Al(C2H5)2(dmap) adsorbed on Al-terminated Ni2Al3(10-11), dmap: 1-dimethylamino-2-propoxide; rev-vdW-DF2; zero-point energy change on adsorption: -0.01 eV; net Bader charge on the adsorbate: -0.67 e; work function change on adsorption (one adsorbate per 1.93 nm²): -0.54 eV; highest harmonic wavenumber of the adsorbate: 3028 cm-1